Simulation summary

| Crystal | Space group | System | Theory | Remark | Result |
|---|---|---|---|---|---|
| low quartz (silica) | - | Bᵢ, in its lowest form at each charge | HSE | it may have changed its form; not checked against measurements | defect level E(+1/-1) − Ev, (001) biaxial strain of +2% 4.660 eV |
| polar orthorhombic hafnium oxide | Pca2₁ | F_O–F_O center, in its lowest form at each charge | HSE | the pair may not be bound; it may have changed its form; not checked against measurements | defect level E(+2/0) − Ev, (001) biaxial strain of +2% 5.211 eV |